| Compound | Symmetry | Case | Method | Result |
|---|---|---|---|---|
| VTi₂Si₂ | P4/mbm, tetragonal | - | HISS | electronic density of states near the Fermi level (within about 0.2 eV) 0.309 states/eV per atom |
| MgSc2In | Pmmm | - | r2SCAN | electronic density of states near the Fermi level (within about 0.2 eV) 0.813 states/eV per atom; unscreened plasma energy averaged over polarisation directions 3.464 eV; direction-averaged resistivity scaling figure of merit (ρ0λ) 17.09 10⁻¹⁶ Ω m² |
| PdMoNb | P4/nmm, tetragonal | +2% biaxial strain in (001), no Poisson relaxation | LAK | electronic density of states near the Fermi level (within about 0.2 eV) 0.618 states/eV per atom |
| ordered Ta₀.₅Nb₀.₅CuSi₂ | P4mm, tetragonal | - | r2SCAN | electronic density of states near the Fermi level (within about 0.2 eV) 0.164 states/eV per atom |
| Co₂BaSi₂ | I4/mmm, tetragonal | - | r2SCAN | electronic density of states near the Fermi level (within about 0.2 eV) 0.322 states/eV per atom; Hill-averaged shear modulus GH 53.50 GPa; E_VRH 130.6 GPa; elastic stiffness constant C11 173.7 GPa; elastic stiffness constant C12 53.01 GPa; elastic stiffness constant C13 50.21 GPa |
| MoTa₂N₃ | R32, rhombohedral | +1% axial strain in the [0001] direction | WC | electronic density of states near the Fermi level (within about 0.2 eV) 0.398 states/eV per atom |
| tetragonal diplatinum silicide | - | +2.4% biaxial strain in (100), no Poisson relaxation | PBEsol | electronic density of states near the Fermi level (within about 0.2 eV) 0.254 states/eV per atom; average Fermi velocity 10.56 10⁵ m/s; strain energy Es 24.72 meV/atom; average in-plane normal stress (+ tensile, − compressive) 10.13 GPa |
| CeCoGe3 | I4mm | -0.5% uniaxial strain along [100] | r2SCAN-L | electronic density of states near the Fermi level (within about 0.2 eV) 1.279 states/eV per atom |